Simulation summary

compound  symmetry  method  result  lab value
NbAgBa₃S₆  R3̄c, No. 167  r2SCAN+rVV10  conduction-band density-of-states effective mass 1.5 m_e; conduction-band effective DOS at 300 K 4.6e+19 cm⁻³; spacing of the two lowest CBs 0.00 eV; hole mass 1.9 m_e; m*_DOS,h 5.7 m_e; 300 K effective density of valence-band states NV 3.4e+20 cm⁻³  -
CsKCaBr4  I4mm  r2SCAN+rVV10  conduction-band density-of-states effective mass 0.40 m_e; conduction-band effective DOS at 300 K 6.3e+18 cm⁻³; spacing of the two lowest CBs 0.26 eV; hole mass 4.0 m_e; m*_DOS,h 5.6 m_e; 300 K effective density of valence-band states NV 3.3e+20 cm⁻³  -
indium arsenide  -  r2SCAN+rVV10  conduction-band density-of-states effective mass 0.014 m_e; conduction-band effective DOS at 300 K 4.2e+16 cm⁻³; spacing of the two lowest CBs 3.99 eV; hole mass 0.43 m_e; m*_DOS,h 1.3 m_e; 300 K effective density of valence-band states NV 3.8e+19 cm⁻³  hole mass 0.4 m_e (single value)
Na₃B₅O₉·H₂O  Pca2₁, No. 29  r²SCAN  conduction-band density-of-states effective mass 0.59 m_e; conduction-band effective DOS at 300 K 1.1e+19 cm⁻³; spacing of the two lowest CBs 0.93 eV; hole mass 3.1 m_e; m*_DOS,h 4.5 m_e; 300 K effective density of valence-band states NV 2.4e+20 cm⁻³  -
Ga₂Au₂SeS₃  C2, No. 5  r²SCAN  conduction-band density-of-states effective mass 0.25 m_e; conduction-band effective DOS at 300 K 3.2e+18 cm⁻³; spacing of the two lowest CBs 0.86 eV; hole mass 1.3 m_e; m*_DOS,h 1.4 m_e; 300 K effective density of valence-band states NV 4.3e+19 cm⁻³  -
HgCsAsO₄  P2₁/m, No. 11  r²SCAN  conduction-band density-of-states effective mass 0.53 m_e; conduction-band effective DOS at 300 K 9.7e+18 cm⁻³; spacing of the two lowest CBs 1.83 eV; hole mass 5.6 m_e; m*_DOS,h 9.7 m_e; 300 K effective density of valence-band states NV 7.5e+20 cm⁻³  -
MnZnLi₂Cl₆  R3, No. 146  r2SCAN+U  conduction-band density-of-states effective mass 0.62 m_e; conduction-band effective DOS at 300 K 1.2e+19 cm⁻³; energy distance to the next-lowest conduction band with the same spin orientation 0.53 eV; hole mass 12 m_e; m*_DOS,h 13 m_e; 300 K effective density of valence-band states NV 1.2e+21 cm⁻³  -
La3CuO2Se3  Pnma  r²SCAN  conduction-band density-of-states effective mass 2.2 m_e; conduction-band effective DOS at 300 K 8.4e+19 cm⁻³; spacing of the two lowest CBs 0.00 eV; hole mass 0.61 m_e; m*_DOS,h 0.93 m_e; 300 K effective density of valence-band states NV 2.3e+19 cm⁻³  -
tetragonal spinel LiZnNbO4  P4322  r²SCAN  conduction-band density-of-states effective mass 1.0 m_e; conduction-band effective DOS at 300 K 2.6e+19 cm⁻³; spacing of the two lowest CBs 0.51 eV; hole mass 3.0 m_e; m*_DOS,h 2.9 m_e; 300 K effective density of valence-band states NV 1.2e+20 cm⁻³  -
In₃MgNa₃Br₈  R3̄m, No. 166  r2SCAN+rVV10  conduction-band density-of-states effective mass 0.60 m_e; conduction-band effective DOS at 300 K 1.2e+19 cm⁻³; spacing of the two lowest CBs 0.36 eV; hole mass 0.77 m_e; m*_DOS,h 1.3 m_e; 300 K effective density of valence-band states NV 3.6e+19 cm⁻³  -
K4UPu3O12  Immm  r²SCAN  conduction-band density-of-states effective mass 1.7 m_e; conduction-band effective DOS at 300 K 5.4e+19 cm⁻³; energy distance to the next-lowest conduction band with the same spin orientation 0.18 eV; E_CBM(opposite spin) − E_CBM 0.60 eV; hole mass 4.0 m_e; m*_DOS,h 3.5 m_e  -
AcNa₃S₃  R3̄, No. 148  r2SCAN+rVV10  conduction-band density-of-states effective mass 0.37 m_e; conduction-band effective DOS at 300 K 5.5e+18 cm⁻³; spacing of the two lowest CBs 1.05 eV; hole mass 3.5 m_e; m*_DOS,h 7.6 m_e; 300 K effective density of valence-band states NV 5.2e+20 cm⁻³  -
perovskite ZrLaO₂N  -  r²SCAN  conduction-band density-of-states effective mass 0.65 m_e; conduction-band effective DOS at 300 K 1.3e+19 cm⁻³; spacing of the two lowest CBs 0.24 eV; hole mass 0.90 m_e; m*_DOS,h 6.9 m_e; 300 K effective density of valence-band states NV 4.5e+20 cm⁻³  -
yttrium molybdate  P4̄2₁m, No. 113  r²SCAN  conduction-band density-of-states effective mass 1.8 m_e; conduction-band effective DOS at 300 K 6.2e+19 cm⁻³; spacing of the two lowest CBs 0.28 eV; hole mass 41 m_e; m*_DOS,h 27 m_e; 300 K effective density of valence-band states NV 3.5e+21 cm⁻³  -
Ag₂BaSe₂  I4/mmm, No. 139  r2SCAN+rVV10  conduction-band density-of-states effective mass 0.17 m_e; conduction-band effective DOS at 300 K 1.8e+18 cm⁻³; spacing of the two lowest CBs 0.26 eV; hole mass 0.92 m_e; m*_DOS,h 2.7 m_e; 300 K effective density of valence-band states NV 1.1e+20 cm⁻³  -
CrAgF₄  Cmmm, No. 65  r2SCAN+U  conduction-band density-of-states effective mass 0.77 m_e; conduction-band effective DOS at 300 K 1.7e+19 cm⁻³; energy distance to the next-lowest conduction band with the same spin orientation 0.64 eV; E_CBM(opposite spin) − E_CBM 0.66 eV; hole mass 3.1 m_e; m*_DOS,h 5.4 m_e  -